Computed values

trigonal Cu<sub>2</sub>GeS<sub>3</sub> (P31m) by GGA-PBEsol => density of states within about 0.4 eV of the Fermi level 0.417 states/eV per atom, energy relative to the Cmc21 structure 83.21 meV/atom
cubic ZnLa<sub>3</sub>O (zinc lanthanum oxide) (Pm-3m) by vdW-DF2 => volume 27.3 Å³ per atom
orthorhombic Cu<sub>3</sub>TaS<sub>2</sub>Te<sub>2</sub> (Cmm2) by HSE06 hybrid DFT => theoretical band gap 1.95 eV
monoclinic CoInSi (cobalt indium silicide) (P2<sub>1</sub>/m) by GGA-PBEsol => density 7.339 g/cm³, mean distance to the nearest neighbour 2.395 Å, lattice constant a 4.607 Å, lattice constant b 3.951 Å, lattice constant c 5.261 Å, β of the conventional cell 107.5 °
orthorhombic intermetallic CaMgAg<sub>2</sub>Zn (F222) by GGA-PBEsol => density of states within about 0.4 eV of the Fermi level 0.460 states/eV per atom, highest zone-centre vibration of the computed cell 243.7 cm⁻¹
monoclinic Zn<sub>2</sub>PCl<sub>2</sub> (C2/m) by GGA-PBEsol => theoretical smallest direct gap 2.471 eV
rhombohedral Co<sub>3</sub>IrGeSi<sub>3</sub> (R3) by PET-OMat-S (machine-learned potential) => energy of formation -0.48 eV per atom
hexagonal FeB<sub>2</sub> (iron boride) (P6<sub>3</sub>/mmc) by r2SCAN meta-GGA => lowest optical phonon at the zone centre (negative if imaginary) 272.1 cm⁻¹
hexagonal KGdPo<sub>2</sub> (P6<sub>3</sub>/mmc) by GGA-PBEsol => elastic constant C33 41.09 GPa, elastic constant C44 15.98 GPa, largest spin moment on one atom 6.930 μB, Poisson's ratio (Hill average) 0.264, longitudinal speed of sound in a polycrystal 2.561 km/s, transverse speed of sound in a polycrystal 1.451 km/s
trigonal TiW<sub>3</sub>S<sub>5</sub>Te<sub>3</sub> (P3m1) by SCAN (remark: doubtful: it includes the strain energy of another functional's geometry) => energy of formation -0.62 eV per atom
TaW2Mo (Imm2) by MACE-MPA-0 (machine-learned potential) => lowest optical phonon at the zone centre (negative if imaginary) 142.9 cm⁻¹
hexagonal YHBrI (P6<sub>3</sub>mc), -1% uniaxial strain along [0001] by HSE06+D3 => lowest optical phonon at the zone centre (negative if imaginary) 12.30 cm⁻¹
hexagonal intermetallic NiAg<sub>2</sub>Sn<sub>2</sub> (P-6m2), on the lattice of NiCu2Sn2 by r2SCAN meta-GGA => lowest optical phonon at the zone centre (negative if imaginary) 96.27 cm⁻¹
hexagonal intermetallic MgSrCu<sub>2</sub> (P6<sub>3</sub>/mmc) by r2SCAN meta-GGA => energy of formation -0.05 eV per atom
tetragonal intermetallic Au<sub>5</sub>In (P4/mmm) by HSE06 hybrid DFT => density of states within about 0.2 eV of the Fermi level 0.246 states/eV per atom
tetragonal AgCuZnSiSe<sub>4</sub> (I-4) by r2SCAN meta-GGA => lowest optical phonon at the zone centre (negative if imaginary) 47.15 cm⁻¹